Fe7Al (I4/mmm); PBEsol; average DOS within approximately ±0.4 eV of the Fermi level 1.000 states/eV per atom; spin polarization near the Fermi level 13.33 %; largest on-site spin moment 2.270 Bohr magnetons
AgHgSBr (Pmma, no. 51), Te<sub>S</sub>, 1 out of 8; r2SCAN; energy of substitution 0.24 eV
magnesium orthosilicate (Mg<sub>2</sub>SiO<sub>4</sub>) (Fddd, no. 70), (010)-oriented surface, film thickness 9.3 Å; r2SCAN+D3(BJ); E<sub>vac</sub> − E<sub>CBM</sub> 3.14 eV
Ta<sub>11</sub>Mo<sub>5</sub> (Pm, no. 6), V<sub>Ta</sub><sup>0</sup> (site 5 of 8), Ta-rich case, periodic cell with 32 atoms; HSE06 (remark: doubtful: it includes the strain energy of another functional's geometry); E<sub>form</sub> 3.07 eV